DFT results

* ordered Zr0.75Ti0.25Se2 (Pmm2, No. 25): PET-OMat-S+D3(BJ) (machine-learned potential) E_f -1.13 eV/atom
* Hg2MgSeTe2 (I-4m2, No. 119), (100) slab, 4.6 Å film: HSE06 calculated band-gap energy 1.97 eV